First-principles data

| crystal | system | method | electron affinity [eV] |
|---|---|---|---|
| Ce2S3 | (001) film, about 8 Å thick, with Te for the outermost S | r²SCAN | 4.20 |